DFT results

formula & symmetry & functional & remark & result \\
\hline
Mg3Pt2Al & Fd-3m & r²SCAN & - & elastic constant (C11) 188 GPa; elastic constant (C12) 69.1 GPa; elastic constant (C44) 51.3 GPa \\
Mg$_3$Ta$_6$O$_{11}$ & P$\bar{3}$m1, trigonal & r²SCAN & - & elastic constant (C11) 363 GPa; elastic constant (C12) 137 GPa; elastic constant (C13) 122 GPa; elastic constant (C33) 351 GPa; elastic constant (C44) 83.9 GPa; elastic constant (C14) 5.7 GPa \\
Ru$_2$Zn$_3$Sn$_2$ & Pnma, orthorhombic & r²SCAN & - & elastic constant (C11) 248 GPa; elastic constant (C12) 81.1 GPa; elastic constant (C13) 76.5 GPa; elastic constant (C22) 220 GPa; elastic constant (C23) 98.0 GPa; elastic constant (C33) 201 GPa \\
Bi$_4$SiSe$_7$ & P$\bar{3}$m1, trigonal & r2SCAN+rVV10 & - & elastic constant (C11) 89.2 GPa; elastic constant (C12) 23.4 GPa; elastic constant (C13) 20.3 GPa; elastic constant (C33) 40.5 GPa; elastic constant (C44) 20.5 GPa; elastic constant (C14) 9.7 GPa \\
HoTl$_3$ & Pm$\bar{3}$m, cubic & r²SCAN & - & elastic constant (C11) 72.7 GPa; elastic constant (C12) 47.5 GPa; elastic constant (C44) 21.3 GPa \\
Ag$_2$HgGeSe$_2$S$_2$ & Fmm2, orthorhombic & r2SCAN+rVV10 & - & elastic constant (C11) 74.2 GPa; elastic constant (C12) 38.2 GPa; elastic constant (C13) 49.6 GPa; elastic constant (C22) 94.2 GPa; elastic constant (C23) 56.6 GPa; elastic constant (C33) 73.2 GPa \\
LaFeGe$_2$O$_7$ & P2$_1$/c, monoclinic & r2SCAN+U & - & elastic constant (C46) -3.4 GPa \\
Ba$_2$Mg$_2$Sb$_2$O & P6$_3$/mmc, hexagonal & r2SCAN+rVV10 & - & elastic constant (C11) 83.0 GPa; elastic constant (C12) 35.7 GPa; elastic constant (C13) 25.1 GPa; elastic constant (C33) 73.8 GPa; elastic constant (C44) 36.7 GPa \\
IrSe2F & C2/m & r²SCAN & - & elastic constant (C44) 31.5 GPa; elastic constant (C55) 72.1 GPa; elastic constant (C66) 23.2 GPa; elastic constant (C15) -19.6 GPa; elastic constant (C25) 15.8 GPa; elastic constant (C35) 14.3 GPa \\
BiCu$_3$Se$_3$ & R$\bar{3}$, rhombohedral & r²SCAN & - & elastic constant (C15) -3.3 GPa \\
YNbPt$_6$ & P4/mmm, tetragonal & r²SCAN & - & elastic constant (C11) 332 GPa; elastic constant (C12) 170 GPa; elastic constant (C13) 165 GPa; elastic constant (C33) 325 GPa; elastic constant (C44) 110 GPa; elastic constant (C66) 122 GPa \\
beta-Tl$_2$TeO$_3$ & - & r2SCAN+rVV10 & - & elastic constant (C44) 17.4 GPa; elastic constant (C55) 11.3 GPa; elastic constant (C66) 22.7 GPa; elastic constant (C15) 0.6 GPa; elastic constant (C25) 2.7 GPa; elastic constant (C35) 3.0 GPa \\
RhGeTe & Pbca, orthorhombic & r²SCAN & - & elastic constant (C44) 68.8 GPa; elastic constant (C55) 66.1 GPa; elastic constant (C66) 81.4 GPa \\
TlScP2S6 & Fdd2 & r2SCAN+rVV10 & elastically unstable & elastic constant (C44) 9.0 GPa; elastic constant (C55) -7.2 GPa; elastic constant (C66) 12.0 GPa \\
Li2Al2SeS3 & C2 & r²SCAN & - & elastic constant (C44) 28.9 GPa; elastic constant (C55) 20.2 GPa; elastic constant (C66) 34.4 GPa; elastic constant (C15) -12.3 GPa; elastic constant (C25) 5.7 GPa; elastic constant (C35) 9.2 GPa \\
YNiAl$_3$ & Pnma, orthorhombic & r²SCAN & - & elastic constant (C11) 191 GPa; elastic constant (C12) 51.9 GPa; elastic constant (C13) 53.4 GPa; elastic constant (C22) 190 GPa; elastic constant (C23) 69.3 GPa; elastic constant (C33) 180 GPa \\
Bi$_4$Ti$_3$O$_{12}$ & Cc, monoclinic & r²SCAN & - & elastic constant (C46) 5.9 GPa \\
CuNbO3F & P-1 & r²SCAN & - & elastic constant (C44) 36.2 GPa; elastic constant (C55) 37.3 GPa; elastic constant (C66) 59.3 GPa; elastic constant (C14) 2.9 GPa; elastic constant (C15) 9.3 GPa; elastic constant (C16) -31.8 GPa \\
La$_4$CoAg$_2$ & C2/m, monoclinic & r²SCAN & - & elastic constant (C46) -1.2 GPa \\
NaCu(IO$_3$)$_3$ & P$\bar{1}$, triclinic & r²SCAN & - & elastic constant (C45) -2.1 GPa; elastic constant (C46) 1.1 GPa; elastic constant (C56) -2.1 GPa \\
La3ZnSn3 & C2/m & r²SCAN & - & elastic constant (C44) 50.0 GPa; elastic constant (C55) 22.4 GPa; elastic constant (C66) 33.4 GPa; elastic constant (C15) -3.9 GPa; elastic constant (C25) 2.5 GPa; elastic constant (C35) 0.6 GPa \\
Y$_2$IrIn$_8$ & P4/mmm, tetragonal & r²SCAN & - & elastic constant (C11) 130 GPa; elastic constant (C12) 42.7 GPa; elastic constant (C13) 48.5 GPa; elastic constant (C33) 120 GPa; elastic constant (C44) 32.1 GPa; elastic constant (C66) 30.9 GPa \\
YCu$_6$Ge$_2$ & P4/mmm, tetragonal & r²SCAN & - & elastic constant (C11) 210 GPa; elastic constant (C12) 44.1 GPa; elastic constant (C13) 108 GPa; elastic constant (C33) 174 GPa; elastic constant (C44) 65.7 GPa; elastic constant (C66) 29.4 GPa \\
Hf$_2$PdZn & P4/mmm, tetragonal & r²SCAN & - & elastic constant (C11) 172 GPa; elastic constant (C12) 133 GPa; elastic constant (C13) 121 GPa; elastic constant (C33) 183 GPa; elastic constant (C44) 54.8 GPa; elastic constant (C66) 52.8 GPa \\